Simulation summary

clean Ti(0001), ordered monolayer of the carboxylic acid C5H10O2 (R-COOH → RCOO* + ½ H2, R = butyl), 3.85 molecules per nm², 2 per cell
functional: BEEF-vdW on rev-vdW-DF2 geometries
remark: not checked against measurements; r2SCAN+rVV10's magnetism here may be an artefact
work function of the uncoated surface: 4.53 eV